lanthanum zinc germanide (La2Zn6Ge3) (P-62m), (10-10) surface plane, 6.6 Å film
functional: DFT-HSE06
remark: doubtful
density of states within about 0.2 eV of the Fermi energy: 0.329 states/eV per atom

Cs2LiMnO4 (Cmc21), Fe substituting for Mn, 1 in 4
functional: HISS
calculated maximum bandgap in the neighbourhood of the Fermi energy: 3.150 eV
calculated energy gap between occupied and unoccupied states: 3.150 eV
cell spin magnetic moment: 9 μ_B
largest on-site spin moment: 2.431 μ_B

In5P4As (I-4), (100) surface, 14.0 Å film
functional: DFT-r2SCAN
avg. NN distance rNN: 2.530 Å
slab thickness between the outermost nuclei: 13.50 Å
closest atom–atom distance: 2.233 Å

bismuth oxide (Pbcn), (010) surface plane, 10.4 Å film
functional: DFT-HSE06
calculated min. direct gap: 3.571 eV
experimental value: bulk Bi2O3 (β, tetragonal, P-421c): band gap = 2.58 eV

chromium gallium carbide MAX phase (P6_3/mmc), Ta_Ga center, 1 in 8
functional: AM05
remark: doubtful: it includes the strain energy of another functional's geometry
ΔE_sub: 0.50 eV

nickel disilicide, thin (311)-oriented layer, about 15 Å thick
functional: HISS
density of states within about 0.2 eV of the Fermi energy: 0.146 states/eV per atom

ordered SrZr0.5Ti0.5O3 (C2/m), Ba_Sr center, 1 in 6
functional: DFT-HSE06
calculated maximum bandgap in the neighbourhood of the Fermi energy: 4.130 eV
calculated energy gap between occupied and unoccupied states: 4.130 eV

Mg3La3Cu3As5P (P31m)
functional: DFT-HSE06
atomic volume: 22.1 Å³ per atom

GeSi12C (R3m), P substituting for Ge, 1 in 4
functional: DFT-HSE06
remark: doubtful: it includes the strain energy of another functional's geometry
ΔE_sub: 0.09 eV

Ag3Cu3P2S8 (P1), Hg_Cu center (site 2 of 3), 1 in 6
functional: DFT-r2SCAN
ΔE_sub: 1.75 eV

strontium hafnium vanadium oxide (SrHfV2O8) (P-1), Va_V^{0} center, 36-atom cell, from the pure elements
functional: DFT-r2SCAN
E_form: 12.45 eV

platinum telluride (PtTe) (R-3m), Ge_Pt center, 1 in 14
functional: DFT (LDA)
remark: doubtful: it includes the strain energy of another functional's geometry
ΔE_sub: 0.92 eV

CaCu8Zn4 (C2/m), Hg substituting for Zn, 1 in 8
functional: DFT (LDA)
density of states within about 0.4 eV of the Fermi energy: 0.349 states/eV per atom

TiRhPdGa (I-4m2), Pb substituting for Ga, 1 in 8
functional: rev-vdW-DF2
remark: doubtful: it includes the strain energy of another functional's geometry
ΔE_sub: 2.44 eV

Sc5RhAg4 intermetallic (P4/mmm), Ti_Sc center (next to 8 Ag), 1 in 20
functional: r2SCAN+D3(BJ)
remark: doubtful: it includes the strain energy of another functional's geometry
ΔE_sub: 0.86 eV

ordered Ga0.875Al0.125Te0.5Se0.5 (P3m1), Ge_Ga center (site 5 of 7), 1 in 21
functional: HSE06+D3(BJ)
calculated maximum bandgap in the neighbourhood of the Fermi energy: 0.766 eV
calculated energy gap between occupied and unoccupied states: 0.000 eV
largest on-site spin moment: 0.074 μ_B

IrPt4 intermetallic (I4/m)
functional: vdW-DF2
density of states within about 0.4 eV of the Fermi energy: 1.667 states/eV per atom

ZrTiMoPd intermetallic (F-43m), (110) surface plane, 6.8 Å film
functional: mBEEF
work function φ: 4.31 eV

MgInBi intermetallic (F-43m)
functional: SG4
remark: without LO-TO splitting
maximum zone-center phonon frequency (no LO-TO splitting): 202 1/cm

layered LiRhO2
functional: TASK
calculated E_gap: 2.00 eV

NaICl2 (R-3m)
functional: evGW0@r2SCAN
calculated maximum bandgap in the neighbourhood of the Fermi energy: 4.532 eV
calculated energy gap between occupied and unoccupied states: 4.532 eV

rhodium manganese nickel selenide (Rh4MnNiSe12) (P-1)
functional: DFT-PBEsol
formation enthalpy: -0.44 eV/atom

IrPdGe2 (Pmn21), (100) surface, 5.4 Å film
functional: DFT (LDA)
density of states within about 0.2 eV of the Fermi energy: 0.410 states/eV per atom

La2Pd6Al intermetallic (P-3m1), (10-10) surface plane, 14.9 Å film
functional: DFT-PBEsol
γ_surf: 1.43 J/m²

UNI, neutral I vacancy in a sheet, 24-atom cell, from the pure elements
functional: PET-OMat-S (machine-learned potential)
E_form: 2.48 eV

ordered Ba1.5Sr0.5NiH4 (Amm2)
functional: DFT-HSE06
formation enthalpy: -0.44 eV/atom

Sc3ZrPd12 intermetallic (P4/mmm), v_Pd^{0} center (site 4 of 5), 32-atom cell, from the pure elements
functional: PET-OMAD-S (machine-learned potential)
E_form: 1.83 eV

Ti3Co5 intermetallic (Cmmm)
functional: DFT-PBEsol
density of states within about 0.4 eV of the Fermi energy: 0.771 states/eV per atom
spin polarization near the Fermi level: -9.28 %
largest on-site spin moment: 0.341 μ_B

scandium antimonide (Sc2Sb) (P4/nmm), (101) surface plane, 11.0 Å film
functional: DFT-r2SCAN
density of states within about 0.2 eV of the Fermi energy: 1.266 states/eV per atom

sulfur trioxide (P2_1/c), Br_O center (site 1 of 3), 1 in 24
functional: HISS
calculated energy gap between occupied and unoccupied states: 3.028 eV
cell spin magnetic moment: 1 μ_B
largest on-site spin moment: 0.186 μ_B

Zr2TiN2 (C2/m), (010) surface, 4.6 Å film
functional: r2SCAN+SOC
work function φ: 3.13 eV

hafnium zinc nitride (Hf3Zn3N) (Fd-3m), Ag_Zn center (6-fold site), 1 in 12
functional: PET-MAD-S 1.6 (machine-learned potential)
ΔE_sub: 0.38 eV